La-doped polar orthorhombic HfO₂ (Pca2₁) with La on 6.25% of cation sites and charge-compensating vacancies on 1.56% of O sites, (111) film under +1% biaxial strain, one quasirandom Hf₃₀La₂O₆₃ supercell, lowest of the unconstrained polarization-reversal paths found, 32 f.u. reversed
functional: PBEsol
remark: not checked against measurements
ferroelectric switching barrier: 50.1 meV per formula unit

calcium- and zirconium-codoped wurtzite AlN, with 8.33% and 8.33% of cation sites occupied, respectively, biaxially strained (-2%) (0001) film, single Al₄₀Ca₄Zr₄N₄₈ SQS, coherent polarization reversal through the layered hexagonal phase
functional: r2SCAN
remark: not checked against measurements
ferroelectric switching barrier: 508.1 meV per formula unit
ΔE between final and initial polarization states, E_final − E_initial, with dopants kept on their original sites: 18.0 meV per formula unit
P_sp (half the switching charge along c): 132.7 μC/cm²

calcium- and titanium-codoped wurtzite Al₀.₆₇Sc₀.₃₃N, with 2.08% and 2.08% of cation sites occupied, respectively, no applied stress, one quasirandom Al₃₀Sc₁₆TiCaN₄₈ supercell, single-domain homogeneous reversal by way of the h-BN-type structure
functional: HSE06 on r²SCAN+rVV10 geometries
remark: not checked against measurements
ferroelectric switching barrier: 75.4 meV per formula unit

polar orthorhombic (Pca21) HfO2 with Sc on 12.5% of the cation sites and compensating vacancies on 3.12% of the O sites, (001) film at 0% biaxial strain, one quasi-random Hf28Sc4O62 cell, lowest unconstrained path found for polarization reversal in 32 formula units
functional: PBEsol
remark: not checked against measurements; the path passes a structure below both polar states
ferroelectric switching barrier: 16.8 meV per formula unit

Pca2₁ HfO₂ with Al on 6.25% and Nb on 6.25% of the cation sites, (001)-oriented film at -2% epitaxial strain, biaxial, one Hf₂₈Al₂Nb₂O₆₄ special quasirandom structure, uniform switching through the t-phase
functional: LDA
remark: not checked against measurements; the tetragonal structure is distorted
ferroelectric switching barrier: 74.8 meV per formula unit
ΔE between final and initial polarization states, E_final − E_initial, with dopants kept on their original sites: 2.6 meV per formula unit
P_sp (half the switching charge along c): 59.6 μC/cm²

zinc- and hafnium-codoped wurtzite GaN, with 16.7% and 16.7% of cation sites occupied, respectively, (0001) film under 0% biaxial strain, one quasirandom Ga₃₂Zn₈Hf₈N₄₈ supercell, lowest of the unconstrained polarization-reversal paths found, 48 f.u. reversed
functional: r²SCAN+rVV10
remark: not checked against measurements
ferroelectric switching barrier: 96.6 meV per formula unit

polar orthorhombic ZrO₂ (Pca2₁) with N on 3.12% of anion sites, charge-compensated by vacancies on 1.56% of O sites, (111) film at -2% biaxial strain, Zr32O61N2 cell, lowest unconstrained path found for polarization reversal in 32 formula units
functional: r²SCAN+rVV10
remark: not checked against measurements
ferroelectric switching barrier: 24.0 meV per formula unit

polar o-phase of ZrO₂ (Pca2₁), film orientation (011), biaxial strain +1%, switching mode uniform, path via Pbcm with O through the cation planes
functional: r²SCAN+rVV10
remark: not checked against measurements
ferroelectric switching barrier: 132.6 meV per formula unit
P_sp (half the switching charge along c): 67.9 μC/cm²
spontaneous polarisation normal to the film surface, P_s,⊥: 47.4 μC/cm²

Ti-doped polar orthorhombic ZrO₂ (Pca2₁) with Ti on 12.5% of cation sites, -2% biaxially strained (111) film, disorder represented by a single Zr₂₈Ti₄O₆₄ SQS, concerted polarization flip, polar and spacer layers exchanging roles
functional: PBEsol
remark: not checked against measurements
ferroelectric switching barrier: 31.5 meV per formula unit
ΔE between final and initial polarization states, E_final − E_initial, with dopants kept on their original sites: -0.4 meV per formula unit
P_sp (half the switching charge along c): 60.6 μC/cm²

Pca2₁ ZrO₂ with Sr on 6.25% and Nb on 12.5% of the cation sites, zero stress, single Zr₂₆Nb₄Sr₂O₆₄ SQS, homogeneous polarization switching via the tetragonal phase
functional: r2SCAN
remark: not checked against measurements; the tetragonal structure is distorted
ferroelectric switching barrier: 24.0 meV per formula unit
ΔE between final and initial polarization states, E_final − E_initial, with dopants kept on their original sites: -16.0 meV per formula unit
P_sp (half the switching charge along c): 46.7 μC/cm²